Computed values

With r2SCAN+rVV10, we obtain for CrAlCoBSe₆ (space group R3) a formation energy of -0.55 eV per atom.
Calculations on SnNiSb₂S₆ (space group R3) with r2SCAN+rVV10 yield a density of 4.44 g/cm³, an energy above competing phases of 101 meV/atom and a cohesive energy of 3.56 eV/atom.
Calculations on TiCrCu₄O₆ (space group Cm) with r2SCAN+U yield a bulk modulus of 132 GPa.
With r2SCAN+rVV10, we obtain for Ga₂ZnSiS₆ (space group Pnc2) a volume of 21.1 Å³ per atom.
Calculations on Sc₂PtS₄ (space group Cmmm) with r2SCAN+rVV10 yield a volume of 19.0 Å³ per atom.
With r2SCANh, we obtain for Li7Mg7AlP8 (space group F-43m) a magnetic moment of 0.00 μB per atom.
Calculations on zinc phosphate (space group P1̄) with HSE yield a computed least direct gap of 5.56 eV.
With r²SCAN, we obtain for W₂InYN₆ (space group C2/c) a magnetic moment of 0.00 μB per atom.
With r²SCAN, we obtain for In₂N (space group R3m) a density of 6.96 g/cm³, a cohesive energy of 3.23 eV/atom and a states at Fermi level of 0.13 per eV per atom.
With r2SCAN+rVV10, we obtain for a (010)-oriented surface of Zn₃HgSe₃S (space group Cm) a surface energy of 0.84 J/m².
Calculations on Ru2Ag3As5 (space group C2/m) with r2SCAN+rVV10 yield a magnetic moment of 0.00 μB per atom.
Calculations on TiMo3Sn2 (space group P3m1) with r²SCAN yield a formation energy of -0.06 eV per atom.
Calculations on wurtzite BeS (space group P63mc) with diffusion Monte Carlo on cohesion (with LDA's fixed nodes) yield a cohesive energy by diffusion Monte Carlo of 4.39 eV per atom. In the lab, BeS (F-43m) shows a cohesive energy of 199.7 kcal/mol.
Calculations on CdAl2SnAs4 (space group Pmn21) with r2SCAN+rVV10 yield a formation energy of -0.38 eV per atom.
Calculations on KFeSiO4 (space group P63) (start: r²SCAN) with G₀W₀@r2SCAN yield a band gap by G0W0 from r2SCAN of 5.28 eV, a least direct gap within one spin by G0W0 from r2SCAN of 5.28 eV, a splitting of the conduction edge between the spins by G0W0 from r2SCAN of 0.00 eV and a splitting of the valence edge between the spins by G0W0 from r2SCAN of 0.00 eV.
With the RPA on formation and cohesion (on r2SCAN's orbitals), we obtain for zinc-blende copper(I) bromide a formation energy by the RPA of -0.46 eV per atom and a cohesive energy by the RPA of 2.67 eV per atom. In the lab, CuBr (F-43m) shows a formation enthalpy of -105 kJ/mol (cubic) and a cohesive energy of 132.8 kcal/mol.